Calculated properties

## SrMoNiP2 in I-4m2, #119
DFT-HSE06 results
D(E) averaged from about 0.4 eV below to about 0.4 eV above E_F: 0.353 states/eV per atom

## UPS in P4/nmm, #129, N_S defect, 1 out of 8
DFT (LDA) results
D(E) averaged from about 0.4 eV below to about 0.4 eV above E_F: 1.657 states/eV per atom
spin polarization near the Fermi level: 44.86 %
total spin moment per cell: 13.15 Bohr magnetons
maximum local spin moment: 1.429 Bohr magnetons

## MgRh2Si in P4/mmm, neutral Mg vacancy, 32-atom cell
DFT-r2SCAN results
D(E) averaged from about 0.4 eV below to about 0.4 eV above E_F: 0.299 states/eV per atom

## SrAgO2 in P4/mmm, #123, N_O defect, 1 out of 16
DFT-HSE06 results
D(E) averaged from about 0.4 eV below to about 0.4 eV above E_F: 0.228 states/eV per atom

## Sn4S5 in I4/m, #87, neutral H_i defect, supercell size: 36 atoms
DFT-r2SCAN results
D(E) averaged from about 0.4 eV below to about 0.4 eV above E_F: 0.340 states/eV per atom

## Zr5Sn3P in P63/mcm, Sb substituting for Sn, 1 in 12
DFT (LDA) results
D(E) averaged from about 0.4 eV below to about 0.4 eV above E_F: 0.510 states/eV per atom

## CaIrCoSi2 in I-4m2, #119
DFT (LDA) results
D(E) averaged from about 0.4 eV below to about 0.4 eV above E_F: 0.412 states/eV per atom

## YIrGe in Pnma
rev-vdW-DF2 results
D(E) averaged from about 0.4 eV below to about 0.4 eV above E_F: 0.428 states/eV per atom

## Y8PtP3Te4 in R-3m, #166, Cl_Te defect (site 1 of 2), 6.25% Cl substitution
DFT-PBEsol results
D(E) averaged from about 0.4 eV below to about 0.4 eV above E_F: 0.507 states/eV per atom

## Ra2VNbO6 in I4/mmm, #139
DFT-PBEsol results
remark: not the ground state
D(E) averaged from about 0.4 eV below to about 0.4 eV above E_F: 0.328 states/eV per atom
spin polarization near the Fermi level: 64.96 %
maximum local spin moment: 1.348 Bohr magnetons

## ScZn2Ge in P4/mmm, #123, Si_Ge defect, 1 out of 8
DFT-HSE06 results
D(E) averaged from about 0.4 eV below to about 0.4 eV above E_F: 0.250 states/eV per atom

## La4OsRhFe2Si8 in Cm
DFT-r2SCAN results
D(E) averaged from about 0.4 eV below to about 0.4 eV above E_F: 0.465 states/eV per atom
E_mix (ref. La2OsFeSi4 and La2RhFeSi4, both Amm2): -2.743 meV per atom

## CoF2 in Pa-3, #205, neutral V_Co defect, supercell size: 24 atoms
BLYP results
remark: not the ground state
D(E) averaged from about 0.4 eV below to about 0.4 eV above E_F: 0.892 states/eV per atom
spin polarization near the Fermi level: -96.68 %
total spin moment per cell: 23 Bohr magnetons
maximum local spin moment: 2.836 Bohr magnetons

## BaPt4In in F-43m, neutral Pt vacancy, 24-atom cell
DFT (LDA) results
D(E) averaged from about 0.4 eV below to about 0.4 eV above E_F: 0.440 states/eV per atom

## EuZnAl3 in F222
DFT-r2SCAN results
D(E) averaged from about 0.4 eV below to about 0.4 eV above E_F: 1.202 states/eV per atom
spin polarization near the Fermi level: 80.97 %
Voigt–Reuss–Hill shear modulus: 45.01 GPa
aggregate Young's modulus Y (VRH): 108.9 GPa
maximum local spin moment: 6.874 Bohr magnetons
Hill-averaged Poisson ratio: 0.209

## Nb2Pt9Al in P4/mmm, #123, Au_Pt defect (site 3 of 4), 1 out of 18
DFT-PBEsol results
D(E) averaged from about 0.4 eV below to about 0.4 eV above E_F: 0.784 states/eV per atom

## VCl2I in Amm2, #38, neutral I_i defect, supercell size: 32 atoms
r2SCAN+D3(BJ) results
D(E) averaged from about 0.4 eV below to about 0.4 eV above E_F: 0.409 states/eV per atom
spin polarization near the Fermi level: 93.64 %
total spin moment per cell: 15 Bohr magnetons
maximum local spin moment: 1.909 Bohr magnetons

## U2RuC2 in I4/mmm, #139, B_C defect, 1 out of 10
BEEF-vdW results
D(E) averaged from about 0.4 eV below to about 0.4 eV above E_F: 1.427 states/eV per atom
spin polarization near the Fermi level: 35.61 %
total spin moment per cell: 5.44 Bohr magnetons
maximum local spin moment: 0.804 Bohr magnetons

## ordered W0.2Mo0.8N in P-6m2, #187, neutral V_N defect (site 2 of 3), supercell size: 40 atoms
r2SCAN+SOC results
remark: doubtful: the cell isn't fully relaxed
D(E) averaged from about 0.4 eV below to about 0.4 eV above E_F: 0.498 states/eV per atom

## Ni3GaTe2, Sn_Ga defect in a sheet, 25% Sn substitution
DFT-r2SCAN results
D(E) averaged from about 0.4 eV below to about 0.4 eV above E_F: 0.589 states/eV per atom

## Ca2RhAl3 in R-3m, #166, neutral Rh_Al defect, supercell size: 24 atoms
r2SCAN+SOC results
D(E) averaged from about 0.4 eV below to about 0.4 eV above E_F: 0.524 states/eV per atom

## VNi2Ga in I4/mmm, #139, W_V defect, 1 out of 8
MS-B86bl results
D(E) averaged from about 0.4 eV below to about 0.4 eV above E_F: 0.814 states/eV per atom

## ordered Hf0.375Zr0.5Ti0.125N in R-3m, #166
DFT-HSE06 results
D(E) averaged from about 0.4 eV below to about 0.4 eV above E_F: 0.279 states/eV per atom

## TaWMo2 in P4/mmm
r2SCAN+D3(BJ)-ATM results
D(E) averaged from about 0.4 eV below to about 0.4 eV above E_F: 0.445 states/eV per atom

## Ti8PdNi3 in P4/mmm, neutral Pd-on-Ti antisite (site 2 of 4), 48-atom cell
DFT-PBEsol results
D(E) averaged from about 0.4 eV below to about 0.4 eV above E_F: 0.941 states/eV per atom
spin polarization near the Fermi level: -0.06 %
total spin moment per cell: 1.51 Bohr magnetons
maximum local spin moment: 0.182 Bohr magnetons

## MnCo2Ge in Fm-3m, #225, Cd_Mn defect, 12.5% Cd substitution
DFT-PBEsol results
D(E) averaged from about 0.4 eV below to about 0.4 eV above E_F: 0.460 states/eV per atom
spin polarization near the Fermi level: 52.05 %
total spin moment per cell: 35.01 Bohr magnetons
maximum local spin moment: 3.005 Bohr magnetons

## Hf5Zr2C3N4 in Cm, S substituting for N (site 3 of 4), 1 in 12
r2SCAN+D3(BJ) results
D(E) averaged from about 0.4 eV below to about 0.4 eV above E_F: 0.241 states/eV per atom

## Cs2NaNbOF5 in I4mm, #107
OFR2 results
remark: doubtful: the average over energy may be far from the value at the Fermi level itself, and can even change the other way
D(E) averaged from about 0.4 eV below to about 0.4 eV above E_F: 0.282 states/eV per atom

## Au3SnSb2 in I4/mmm, #139, neutral V_Au defect (next to 2 Sb and 4 Sn), supercell size: 30 atoms
DFT-PBEsol results
D(E) averaged from about 0.4 eV below to about 0.4 eV above E_F: 0.453 states/eV per atom

## Bi2Fe4O9 in Pbam, Cd substituting for Bi, 1 in 4
DFT-PBEsol results
remark: not the ground state; doubtful: the moment doesn't fit the electron count, so bands are partly filled on this k-mesh
D(E) averaged from about 0.4 eV below to about 0.4 eV above E_F: 0.621 states/eV per atom
spin polarization near the Fermi level: -40.20 %
total spin moment per cell: 22.04 Bohr magnetons
maximum local spin moment: 3.342 Bohr magnetons

## Ba2Au3Ga4Ge in P-4m2, #115
DFT-HSE06 results
D(E) averaged from about 0.4 eV below to about 0.4 eV above E_F: 0.427 states/eV per atom

## MgTi2C in R3m, #160
DFT-r2SCAN results
D(E) averaged from about 0.4 eV below to about 0.4 eV above E_F: 0.686 states/eV per atom